Calculated properties

| compound | symmetry | system | theory | remark | result |
|---|---|---|---|---|---|
| ordered Si0.5Ge0.25Sn0.25 | R-3m | substitutional cobalt impurity at the silicon site (CoSi) (next to 3 Ge and 1 Sn), 1 in 16 | r2SCAN+rVV10 | - | substitution energy E_sub 1.7 eV |
| V3Ag2 | I4/mmm | - | HSE06 hybrid DFT | doubtful: it includes the strain energy of another functional's geometry | formation energy 0.2 eV atom⁻¹ |
| Rh6In3B2Sn2 | P-62m | neutral indium vacancy (VIn), 26-atom cell, from the pure elements | PET-OMat-S (machine-learned potential) | - | E_f 2.3 eV |
| (110) Sc4HfRu surface | P4/mmm | 9.0 Å film | r2SCAN+SOC | - | WF 3.4 eV |
| LiAgHgBr4 | I-4 | - | r2SCAN meta-GGA | - | formation energy -0.9 eV atom⁻¹ |
| Be2Cd2Zn3S7 | Cm | neutral sulfur vacancy (VS) (next to 1 Be, 1 Cd and 2 Zn), 42-atom cell | r2SCAN meta-GGA | - | average outward breathing displacement of the defect's nearest neighbours -0.234 Å; displacement d_max of the most displaced host atom 0.856 Å |
| (11-20) GaAl2N2P surface | P3m1 | 6.7 Å film | HSE06 hybrid DFT | - | theoretical electronic band gap 1.9 eV |
| Ca2CoNiN2 | Pmmm | neutral nitrogen vacancy (VN) (next to 2 Ni), 24-atom cell | DFT (PBEsol) | doubtful: the cells may be in different spin or electronic states, so their differences needn't come from the stated change | density of electronic states g(E) within roughly 0.4 eV on either side of the Fermi level 0.613 states/eV per atom |